Computed values

Formula	Space group	Case	Functional	Remark	Result	measured
LiAs	P21/c	(100) surface, 10.2 Å film	DFT-PBEsol	-	surface energy γ 0.29 J/m²	-
TaNiGa	P-6m2	(11-20) surface, 8.2 Å film	PET-OMat-S (machine-learned potential)	-	surface energy γ 2.00 J/m²	-
GdPd4In	F-43m	-	SevenNet-0 (machine-learned potential)	-	B0 128 GPa	-
Ni1 Ru4(010)	No. 71	3.7 Å film	DFT-r2SCAN	-	mean NN distance 2.468 angstrom; film thickness measured between the outermost atomic centers 1.712 angstrom; shortest interatomic distance 2.462 angstrom	-
Co4 Ni1 Pt4(110)	No. 139	11.2 Å film	PBEsol+DMFT	-	max. long-lived d moment (PM state) 1.738 μ_B; maximum instantaneous local moment of a d shell 1.946 μ_B	-
Mo1 Rh2 Zn1	No. 123	-	PET-OMAD-S (machine-learned potential)	without LO-TO splitting	ω_max(Γ) 237 cm-1	-
Al2 C3 Hf8 N3	No. 164	Va_N× (site 1 of 2), 48-atom cell, from the pure elements	DFT-PBEsol	-	E_form 3.52 eV	-
ordered Cs1.5K0.25Na0.25S	No. 121	-	DFT-HSE06	doubtful: the cell and its end members may not have kept one structure	enthalpy of mixing ΔH_mix from the P-4m2 end members Cs3KS2 and Cs3NaS2 -1.63 meV atom⁻¹	-
ZrTiTe4	P2/m	Ga substituting for Ti, 1 in 4	DFT-HSE06	-	density of electronic states g(E) within roughly 0.4 eV on either side of the Fermi level 0.224 states/eV per atom	-
Bi1 In1 Mg14	No. 123	Va_Mg× (site 5 of 5), 32-atom cell	AM05	-	density of electronic states g(E) within roughly 0.4 eV on either side of the Fermi level 0.419 states/eV per atom	-
B2 Nb1	No. 194	-	DFT-HSE06	-	enthalpy of formation -0.74 eV/atom	B2 Nb1 (P6/mmm): formation enthalpy -251 kJ/mol (298 K)
Cu9 Ga2 Zn1	No. 123	Cu_Ga×, 48-atom cell	r2SCAN+rVV10	-	density of electronic states g(E) within roughly 0.4 eV on either side of the Fermi level 0.282 states/eV per atom	-
Cs1 F6 Li1 Zr1(11-20)	No. 149	8.2 Å film	BEEF-vdW	doubtful: it includes the strain energy of another functional's geometry	surface energy γ 0.51 J/m²	-
La4CoBi2	I4/mmm	-	DFT-HSE06	-	computed bandgap 0.00 eV	-
Ge1 Pr1 Si1	No. 74	-	rMS-RPBEl	-	density of electronic states g(E) within roughly 0.2 eV on either side of the Fermi level 1.034 states/eV per atom; spin polarization P close to the Fermi level 61.71 %; maximum site-projected spin moment 2.012 μ_B	-
Cd5 S4 Te2 Zn1	No. 156	Va_S× (site 1 of 4), 36-atom cell	DFT-HSE06	-	computed largest energy gap near the Fermi level 0.850 eV; computed E_LUMO − E_HOMO 0.850 eV	-